Simulation summary

An F atom (bonded to Ge of the surface) of reacted NF3 (split into F2N (on Ge) and F (on Ge)) on Ge(100)-(2×1), with one H on each dimer atom (coverage 0.78 per nm²) was studied in r2SCAN+rVV10 (remark: other products may be lower), where its bond length F-Ge (to the surface) equals 1.77 Å and its height above the adsorbate-free surface's top heavy atom equals 0.8 Å.